DFT results

r²SCAN predicts that orthorhombic Ga2Cu5Pd (Pbam) has a hyperbolic bandwidth of 0.00 eV.
r²SCAN predicts that tetragonal RuUSb2 (P4/nmm) has a hyperbolic bandwidth of 0.00 eV.
r2SCAN+rVV10 predicts that tetragonal Bi3In5 (I4/mcm) has a hyperbolic bandwidth of 0.00 eV.
r²SCAN predicts that tetragonal InAu2Ho2 (P4/mbm) has a hyperbolic bandwidth of 0.00 eV.
r²SCAN gives monoclinic Al2Pt4Nb3 (C2/m) a hyperbolic bandwidth of 0.00 eV.
r²SCAN predicts that orthorhombic SnCuPd2 (Pmma) has a hyperbolic bandwidth of 0.00 eV.
r²SCAN predicts that monoclinic BiPtPd4 (C2/m) has a hyperbolic bandwidth of 0.00 eV.